DFT results

compound & symmetry & case & method & remark & result \\
\hline
Zr$_3$GeO$_8$ & I$\bar{4}$2m, no. 121 & copper at the zirconium position (4-fold site), sublattice concentration 1/12 & r2SCAN & doubtful: the cell isn't fully relaxed & net spin moment of the cell 1 μB; largest spin moment on one atom 0.690 μB \\
InZnVF$_6$ (11$\bar{2}$0) & P312, no. 149 & 10.7 Å thin film & PBEsol+U & - & net moment 0.2 μB/atom \\
WMoIrAg & Pmm2, no. 25 & - & MACE-MPA-0 (machine-learned potential) & - & shear modulus (Hill average) 72.27 GPa; Young's modulus (Hill average) 195.1 GPa; Poisson's ratio (Hill average) 0.350; longitudinal speed of sound in a polycrystal 4.523 km/s; transverse speed of sound in a polycrystal 2.173 km/s; elastic Debye temperature 290.3 K \\
Cd$_4$HgZnTe$_6$ & Cm, no. 8 & neutral vacancy on the tellurium sublattice (site 4 of 6), 36-atom supercell, elemental reference states & PBEsol & - & defect formation energy 1.9 eV \\
CrFe$_2$AlB$_4$ & Pmmm, no. 47 & gallium at the aluminum position, sublattice concentration 1/4 & r2SCAN & - & density of states within about 0.4 eV of the Fermi level 0.353 states/eV per atom; spin polarisation near the Fermi level 11.84 %; net spin moment of the cell 16.61 μB; largest spin moment on one atom 1.546 μB \\
Hf2Cu2Ga & P4/mbm & - & PBEsol & - & bulk modulus 144 GPa \\
TiV$_5$Pt$_2$ & P$\bar{4}$m2, no. 115 & - & PBEsol & - & bulk modulus 228 GPa \\
Ca$_5$MgTe$_4$S$_2$ & C2/m, no. 12 & - & PBEsol & - & energy of formation -1.6 eV/atom \\